Within r2SCAN+rVV10, Na6LiBa2 (space group C2/m) is found to have a formation energy of 0.01 eV/atom.

Within DFT (r2SCAN), PdTl2 (space group I4/mcm) is found to have a formation energy of -0.16 eV/atom.

WMo2O6 (space group P4_2/mnm) was studied in DFT (r2SCAN), where its formation energy equals -2.05 eV/atom.

Fe2O(PO4) (space group C2/c) was studied in hybrid DFT (HSE06), where its formation energy equals -2.06 eV/atom.

Zr8BN7 (space group Fm-3m) (spin-unpolarized) was studied in DFT (r2SCAN), where its formation energy equals -1.80 eV/atom.

Y2Tc3Si4 (space group P2_1/c) was studied in DFT (r2SCAN), where its formation energy equals -0.76 eV/atom.

La3BeAlS7 (space group P6_3) was studied in DFT (r2SCAN), where its formation energy equals -2.07 eV/atom.

Within DFT (r2SCAN), K2TiTe3O12 (space group R-3m) is found to have a formation energy of -1.69 eV/atom.